Calculated properties

compound; space group; system; method; remark; result; observed
InPd₂Ti₂Sb; Fdd2, orthorhombic; neutral Ti-site vacancy (V_Ti), 24-atom cell; r2SCAN meta-GGA; -; "average outward displacement of the defect's nearest neighbors 0.125 Å; largest displacement of a host atom 0.181 Å"; -
Sn₂CaTe₃; P3̄m1, trigonal; (112̄0)-oriented surface, 4.5 Å film; r2SCAN meta-GGA; -; electron affinity (EA) 3.08 eV; -
Zn₃AgTi₁₂; P4/mmm, tetragonal; Sn incorporated on the Zn sublattice (Sn_Zn) (site 2 of 2), 1 in 6; DFT (PBEsol); -; ΔE_sub -0.96 eV; -
AlAu₂Hf; Fm3̄m, cubic; Pt incorporated on the Au sublattice (Pt_Au), 1 in 16; r2SCAN+SOC; doubtful; ΔE_sub -1.19 eV; -
Ag₂Cd₃Pd₄; Immm, orthorhombic; -; MACE-MPA-0 (machine-learned potential); -; "polycrystalline shear wave velocity 1.768 km s⁻¹; ΘD (elastic) 228.4 K"; -
ZnHf₄Mg; P4/mmm, tetragonal; (110)-oriented surface, 8.9 Å film; HSEsol; -; work function 3.90 eV; -
beta-BeO; -; -; DFT (PBEsol); -; "threshold energy for strong absorption (10 per micrometer) 7.876 eV; reflectance R at λ = 589 nm 7.441 %; refractive index at 589 nm 1.750; 589 nm extinction coefficient 0.000; refractive index at 193 nm 1.948; 193 nm extinction coefficient 0.000"; BeO (hexagonal, P63mc): refractive index = 1.72 (at 589 nm)
SnF₃; Fm3̄m, cubic; (001)-oriented surface, 13.0 Å film; mTASK; -; electron affinity (EA) 3.35 eV; -
Cu6Zn5Al; C2/m; Mn substituting for Cu (next to 1 Al and 7 Zn), 1 in 18; r2SCAN+rVV10; -; "average DOS within approximately ±0.4 eV of the Fermi level 0.227 states/eV per atom; spin polarization around the Fermi energy -3.76 %; net spin magnetic moment per cell 4.025 μB; largest atomic spin magnetic moment 3.879 μB"; -
RuBiF₆; R3̄, rhombohedral; -; PBEsol+DMFT; -; "maximum dynamically screened moment of a d shell in the paramagnetic state 1.242 μB; max. d-shell μ_inst 1.456 μB"; -
LaSc5Rh4; P4/mmm; -; PET-OMat-S (machine-learned potential); -; E_f -0.77 eV/atom; -
SbAsTe₃; C2/m, monoclinic; 2D sheet, 2 layers; HSE06+D3; -; cleavage energy Ecl 0.32 J/m2; -
InSiO₃; P3̄1m, trigonal; -; SevenNet-l3i5 (machine-learned potential); -; "polycrystalline shear modulus in the Voigt-Reuss-Hill approximation 42.18 GPa; Hill Young's modulus EH 113.8 GPa; single-crystal elastic constant C11 252.2 GPa; single-crystal elastic constant C12 96.71 GPa; single-crystal elastic constant C13 62.10 GPa; single-crystal elastic constant C33 201.8 GPa"; -
Cu₃SbS₄; P4̄3m, cubic; As incorporated on the S sublattice (As_S), 12.5% As; DFT-LDA; -; average DOS within approximately ±0.4 eV of the Fermi level 0.428 states/eV per atom; -
WNbS₂Se₂; C2/m, monoclinic; 2D sheet, 1 layer; rVV10; -; E_f -0.73 eV/atom; -
MgCu5; P6/mmm; Mn substituting for Mg, 1 in 6; DFT (PBEsol); -; "average DOS within approximately ±0.4 eV of the Fermi level 0.357 states/eV per atom; spin polarization around the Fermi energy -8.27 %; net spin magnetic moment per cell 4.285 μB; largest atomic spin magnetic moment 4.167 μB"; -